r²SCAN predicts that MgLa2HfO6 (C2/m) (remark: without LO-TO splitting) has a maximum zone-center phonon frequency (no LO-TO splitting) of 715 cm^-1.

HSE06 gives Ca2Al2In (Immm) an average volume per atom of 26.2 Å3/atom.